Calculated properties

MoCs2SCl5 (I4mm)
functional: HSE06 hybrid DFT
magnitude of the largest Mo magnetic moment within atomic spheres: 0.77 μB
magnitude of the largest S magnetic moment within atomic spheres: 0.16 μB